First-principles data

r2SCAN+rVV10 predicts that rhombohedral BeHg3TeS3 (R3m) has a calculated direct gap Eg,dir of 0.760 eV.
PBEsol+SOC gives orthorhombic NiCu intermetallic (Pmma) (in the PtCu lattice) a density of states within about 0.2 eV of the Fermi energy of 1.578 states/eV per atom, a maximum spin magnetic moment on a single atom of 0.333 μB and a maximum absolute site-resolved orbital moment m_orb of 0.052 μB.
PET-MAD-S 1.6 (machine-learned potential) gives AgTeF6 (Fm-3m) (+0.8% biaxial strain in the (111) plane) a mean atomic volume of 20.1 Å³ per atom.
HSEsol gives cubic NiCu4Sn intermetallic (F-43m) a density of states within about 0.2 eV of the Fermi energy of 0.458 states/eV per atom.
GGA-PBEsol gives rhombohedral strontium magnesium bromide SrMgBr2 (R-3m) a C44 of -0.37 GPa.
HSEsol predicts that Ir2RhCu (I-4m2) has a calculated band gap of 0.00 eV.
PET-OMAD-S (machine-learned potential) gives B11 TiCu (-1.2% isotropic strain within the (100) plane) a strain energy of 1.576 meV/atom and a mean in-plane normal stress in the tension-positive convention of -1.618 GPa.
LDA (VWN) predicts that LaNiRuGe2 (I-4m2) has a density of states within about 0.2 eV of the Fermi energy of 0.614 states/eV per atom.
GGA-PBEsol gives hexagonal tantalum nickel germanide TaNiGe (P6_3mc) a resistivity ρ at 300 K of 43.8 uOhm cm.
PET-MAD-S 1.6+D3(BJ) (machine-learned potential) predicts that monoclinic La2Se2Po (C2/m) has a mean atomic volume of 32.6 Å³ per atom.
HSE03 predicts that cubic calcium aluminum oxide Ca3AlO (Pm-3m) has a lowest ω_opt(Γ) (< 0 if imaginary) of 152.0 1/cm.
GGA-PBEsol gives trigonal La3Mg2Ga intermetallic (P-3m1) a formation enthalpy of -0.24 eV atom⁻¹.
optPBE-vdW predicts that hexagonal LaZnPb intermetallic (P6_3mc) has a mean atomic volume of 27.4 Å³ per atom.
SOGGA11 predicts that trigonal Ta2W3C2N3 (P3m1) has a density of states within about 0.2 eV of the Fermi energy of 0.203 states/eV per atom.
GGA-PBEsol gives rhombohedral V3Co4Zn intermetallic (R-3m) a C13 of 150.6 GPa, a C33 of 361.4 GPa, a C44 of 76.58 GPa, a maximum spin magnetic moment on a single atom of 1.149 μB, a polycrystalline Poisson's ratio ν (Hill average) of 0.330 and a polycrystalline longitudinal sound velocity of 6.399 km s⁻¹.
HSE predicts that tetragonal BaAuCd3 intermetallic (I4mm) has a bulk modulus K of 41 GPa.